ruthenium acetylacetonate Ru(acac)3 on ruthenium (0001) precovered with silicon at 15.7 atoms/nm², 1.59 nm² cell, acac: acetylacetonate / RPBE//rev-vdW-DF2 (remark: the same calculation in rev-vdW-DF2 missed its lab check on clean surfaces; the search may have missed a lower arrangement of the layer) / adsorption energy E_ads (negative = bound) 0.72 eV / shift in adsorption energy vs. the clean surface (positive if weaker) -0.33 eV
atomic Cl on Al–Co-terminated CoAl(110) in the presence of 5.5 adsorbed C2H5 per nm², cell cross-section 0.91 nm^2 / RPBE//rev-vdW-DF2 (remark: the same calculation in rev-vdW-DF2 missed its lab check on clean surfaces; the layer rearranges into a higher form than its reference, and a lower one may exist; the search may have missed a lower arrangement of the layer) / adsorption energy E_ads (negative = bound) -2.63 eV / shift in adsorption energy vs. the clean surface (positive if weaker) 0.61 eV
Mo(CO)6 adsorbed on GaN(0001) with NH2 on 3/4 of the top Ga atoms and NH3 on the remaining 1/4, intact molecule, surface coverage 0.95 nm^-2 / RPBE-D3//r2SCAN+rVV10 (remark: not checked against measurements; the slab has an unscreened polarization field) / adsorption energy (negative if bound) -0.42 eV
C2H4 adsorbed on bare hexagonal La2O3(0001), coverage 0.83 per nm², intact / HSE06-D3//r2SCAN+rVV10 / adsorption energy (negative if bound) -0.45 eV
AlCl adsorbed on Al-terminated D023-ZrAl3(110) / rev-vdW-DF2 (remark: this method missed its lab check; some starts fell apart, so it may be short-lived) / adsorption energy E_ads (negative = bound) -1.86 eV / E_f [reference phases: Al(s), HCl(g), H2(g)] -1.47 eV
HF adsorbed on Si-terminated PtSi(011) (axes b < a < c) precovered with 5.7 F per nm², 1.58 nm² cell / rev-vdW-DF2 (remark: this method missed its lab check on clean surfaces; the surface itself rearranges; the layer rearranges into a lower form than its reference) / adsorption energy E_ads (negative = bound) -0.29 eV / shift in adsorption energy vs. the clean surface (positive if weaker) -0.06 eV
NH2 on the fluorinated (0001) surface of wurtzite ZnO, bridging F density 5.6 nm⁻², intact molecule, surface coverage 0.92 nm^-2 / r2SCAN+rVV10 in VASP (remark: not checked against measurements; the gap nearly closes, so it's sensitive to the cell and method; the slab has an unscreened polarization field) / adsorption energy (negative if bound) -1.16 eV
CH3CH2OH on (CH3)3CN-precovered Mo(110) (2.9 (CH3)3CN/nm²), cell cross-section 1.75 nm^2 / optB88-vdW//rev-vdW-DF2 (remark: the same calculation in rev-vdW-DF2 missed its lab check on clean surfaces) / adsorption energy E_ads (negative = bound) -0.72 eV
SiMe2(NMe2)2 adsorbed on amorphous Al2O3 with 7.2 F per nm², coverage 0.90 per nm², intact / ωB97M-V//r2SCAN+rVV10 (remark: not checked against measurements; one small patch, and a learned potential made the glass; the surface is metastable, as it has a lower form) / adsorption energy (negative if bound) -2.20 eV
SiH2Cl2 adsorbed on Co/Si-terminated CoSi(100) precovered with 3.4 CO per nm², 1.17 nm² cell / r2SCAN+rVV10//rev-vdW-DF2 (remark: the same calculation in rev-vdW-DF2 missed its lab check on clean surfaces; the slab's lower magnetic state isn't used) / adsorption energy E_ads (negative = bound) -1.98 eV
HCHO adsorbed on bare monoclinic ZrO2(-111), coverage 0.75 per nm², intact / r2SCAN+rVV10 (remark: a bond of the surface opens) / adsorption energy (negative if bound) -1.84 eV
CH3CH(CH3)OH adsorbed on Ir(111) precovered with 1.9 hfac per nm², 1.61 nm² cell, hfac: hexafluoroacetylacetonate / optB88-vdW//rev-vdW-DF2 (remark: the same calculation in rev-vdW-DF2 missed its lab check on clean surfaces) / adsorption energy E_ads (negative = bound) -1.16 eV
CF2 on NH2-functionalized α-cristobalite SiO2(101) (4.9 NH2 per nm²), intact molecule, surface coverage 0.61 nm^-2 / RPBE-D3//r2SCAN+rVV10 (remark: not checked against measurements; the surface is metastable, as it has a lower form; at best metastable, as a reacted form is lower in r2SCAN+rVV10) / adsorption energy (negative if bound) -0.37 eV
SiH2I2 adsorbed on silicon-terminated IrSi(011) (lattice axes b < a < c) with a precoverage of 8.9 Cl per nm², cell cross-section 1.57 nm^2 / optB88-vdW//rev-vdW-DF2 (remark: the same calculation in rev-vdW-DF2 missed its lab check on clean surfaces; it may split as it lands) / adsorption energy E_ads (negative = bound) -0.59 eV
N2H4 adsorbed on fluorinated anatase TiO2(101), with 5.2 terminal F and 5.2 bridging F per nm², intact molecule, surface coverage 0.86 nm^-2 / rev-vdW-DF2//r2SCAN+rVV10 (remark: not checked against measurements) / adsorption energy (negative if bound) -0.90 eV
SiH3I adsorbed on the Co/Si-terminated CoSi2(110) surface / rev-vdW-DF2 (remark: this method missed its lab check) / adsorption energy E_ads (negative = bound) -1.45 eV / formation energy (gas-phase references: SiH4, HI, H2) -2.10 eV
Ru(EtCp)2 adsorbed on amorphous HfO2 with 6.7 F per nm², coverage 0.84 per nm², intact / ωB97M-V//r2SCAN+rVV10 (remark: not checked against measurements; one small patch, and a learned potential made the glass; the surface is metastable, as it has a lower form) / adsorption energy (negative if bound) -1.53 eV
SiH2Cl2 adsorbed on Si-terminated TaSi2(10-12) precovered with 7.9 CH3O per nm², 1.53 nm² cell / optB88-vdW//rev-vdW-DF2 (remark: the same calculation in rev-vdW-DF2 missed its lab check on clean surfaces; the surface itself rearranges; the layer rearranges into a lower form than its reference; an adsorbed state may be short-lived; it may split as it lands; the layer has a lower arrangement that the search missed; the search may have missed a lower arrangement of the layer; may include a further rebuilding of the surface) / adsorption energy E_ads (negative = bound) -0.45 eV
acetic acid adsorbed on GaAs(100)-(2×2), ending in As-S pairs, intact molecule, surface coverage 0.78 nm^-2 / RPBE-D3//r2SCAN+rVV10 (remark: not checked against measurements) / adsorption energy (negative if bound) -0.62 eV
MeOH adsorbed on hydroxylated MgO(111), with 13.1 bridging OH per nm², intact molecule, surface coverage 1.09 nm^-2 / HSE06-D3//r2SCAN+rVV10 (remark: not checked against measurements) / adsorption energy (negative if bound) -0.59 eV
N adatom on a bare TaC(100) slab, coverage of 0.78 nm⁻² / RPBE (remark: the same calculation in r2SCAN+rVV10 missed its lab check) / adsorption energy (negative if bound) -5.06 eV / adsorption energy with respect to 1/2 N2(g) 0.00 eV
Si2H6 adsorbate on RhSi(011) in the MnP structure type (axis setting b < a < c), Si-terminated and precovered with 8.8 Cl atoms per nm², cell cross-section 1.58 nm^2 / r2SCAN+rVV10//rev-vdW-DF2 (remark: the same calculation in rev-vdW-DF2 missed its lab check on clean surfaces; an adsorbed state may be short-lived) / adsorption energy E_ads (negative = bound) -0.33 eV
AlH2(N(CH3)2)* on mixed Al/Ru-terminated RuAl(110) / rev-vdW-DF2 (remark: this method missed its lab check) / adsorption energy E_ads (negative = bound) -3.82 eV / formation energy relative to Al(s), CH4(g), NH3(g) and H2(g) -1.45 eV
Ni(CO)4 on Si-terminated NiSi2(111) with 7.8 Cl atoms per nm² preadsorbed, cell cross-section 1.15 nm^2 / optB88-vdW//rev-vdW-DF2 (remark: the same calculation in rev-vdW-DF2 missed its lab check on clean surfaces) / adsorption energy E_ads (negative = bound) -0.42 eV / shift in adsorption energy vs. the clean surface (positive if weaker) 0.07 eV
Al(CH3CH(CH2)CH3)2(dmap) adsorbed on Al/Cu-terminated η2-CuAl(001) (axes b < c < a), dmap: 1-dimethylamino-2-propoxide / RPBE//rev-vdW-DF2 (remark: the same calculation in rev-vdW-DF2 missed its lab check) / adsorption energy E_ads (negative = bound) -0.11 eV / formation energy referenced to solid Al and gas-phase CH4, H2O, NH3 and H2 10.83 eV
atomic I on Si-terminated tetragonal MoSi2(112) with 6.5 I per nm² preadsorbed, cell cross-section 1.24 nm^2 / r2SCAN+rVV10//rev-vdW-DF2 (remark: the same calculation in rev-vdW-DF2 missed its lab check on clean surfaces; the surface itself rearranges; the layer rearranges into a higher form than its reference, and a lower one may exist; the layer has a lower arrangement that the search missed) / adsorption energy E_ads (negative = bound) -1.91 eV / shift in adsorption energy vs. the clean surface (positive if weaker) 0.88 eV
MoOCl2 adsorbed on silicon-terminated Mo3Si(110) after deposition of 17.7 at./nm² of silicon, cell cross-section 1.35 nm^2 / r2SCAN+rVV10//rev-vdW-DF2 (remark: the same calculation in rev-vdW-DF2 missed its lab check on clean surfaces; the search may have missed a lower arrangement of the layer) / adsorption energy E_ads (negative = bound) -3.57 eV
O3 adsorbed on β-Si3N4(0001) with 6.0 Si-H and 6.0 NH per nm², coverage 0.67 per nm², intact / rev-vdW-DF2//r2SCAN+rVV10 (remark: not checked against measurements; the gap nearly closes, so it's sensitive to the cell and method; at best metastable, as a reacted form is lower in r2SCAN+rVV10) / adsorption energy (negative if bound) -0.54 eV
CH3 adsorbed on the Al/Ni-terminated (110) surface of NiAl at an acetylacetonate precoverage of 2.4 nm⁻², 1.64 nm² cell, acac: acetylacetonate / rev-vdW-DF2 (remark: this method missed its lab check on clean surfaces) / adsorption energy E_ads (negative = bound) -1.70 eV
Al(N(CH3)2)2(iPr-amd) adsorbed on Al/Cu-terminated θ-CuAl2(101), iPr-amd: N,N'-diisopropylacetamidinate / RPBE//rev-vdW-DF2 (remark: the same calculation in rev-vdW-DF2 missed its lab check) / adsorption energy E_ads (negative = bound) 0.20 eV / formation energy relative to Al(s), CH4(g), NH3(g) and H2(g) 11.93 eV
CH3 adsorbed on Al-terminated Al3Ti(110) precovered with 10.7 C per nm², 1.4 nm² cell / optB88-vdW//rev-vdW-DF2 (remark: the same calculation in rev-vdW-DF2 missed its lab check on clean surfaces; the surface itself rearranges; the layer rearranges into a lower form than its reference; the layer has a lower arrangement that the search missed; may include a further rebuilding of the surface) / adsorption energy E_ads (negative = bound) -2.97 eV / shift in adsorption energy vs. the clean surface (positive if weaker) -1.02 eV
HI on PF3-precovered Rh(111) (3.0 PF3/nm²), cell cross-section 1.01 nm^2 / rev-vdW-DF2 (remark: this method missed its lab check on clean surfaces) / adsorption energy E_ads (negative = bound) -0.90 eV